DFT results

Ti₃Ir₂NiGa₃(101̄0) surface (P6̄2m), 18.4 Å film / r²SCAN-L (remark: doubtful: it includes the strain energy of another functional's geometry) / E_surf 2.3 J/m2
Sn₂OFBr(110) surface (Cmme), 10.3 Å film / DFT (LDA) / electron affinity (EA) 3.4 eV